PBEsol run on Ti2VO6 (P42/mnm), neutral Ti-on-V antisite, 36-atom cell finished: net μ_spin per cell = 3 μ_B, maximum local spin moment = 0.732 μ_B
HSE12s run on tetragonal nickel aluminate (I4_1/amd), Be incorporated on the Al sublattice (Be(Al)), substitution level 1/8 finished: net μ_spin per cell = 9 μ_B, maximum local spin moment = 1.949 μ_B
r2SCAN+rVV10 run on tetragonal CrTi2Zr2N5 (I4mm), neutral vacant Zr site (Va(Zr)) (site 2 of 2), 50 atoms/cell (remark: not the ground state; doubtful) finished: net μ_spin per cell = 14.6 μ_B
DD-RSH-CAM run on tetragonal TiBaN2 (P4/nmm), neutral H interstitial (H(i)), 32 atoms/cell (remark: doubtful) finished: net μ_spin per cell = 0.000 μ_B, maximum local spin moment = 0.000 μ_B
TM run on hexagonal MnTaB4 (P6/mmm), neutral B antisite on the Mn site (B(Mn)), 48 atoms/cell (remark: doubtful) finished: net μ_spin per cell = 1.517 μ_B
r²SCAN run on monoclinic BaSiP2O8 (C2/m), Mo incorporated on the Si sublattice (Mo(Si)), substitution level 1/4 finished: net μ_spin per cell = 2 μ_B
N12 run on cubic perovskite TlMnCl3 (Pm-3m), In substituting for Mn, 1 in 6 finished: net μ_spin per cell = 3.999 μ_B, maximum local spin moment = 4.290 μ_B
r2SCAN+rVV10 run on orthorhombic NiMg2O4 (Imma), Co incorporated on the Ni sublattice (Co(Ni)), substitution level 1/8 finished: net μ_spin per cell = 3 μ_B, maximum local spin moment = 2.231 μ_B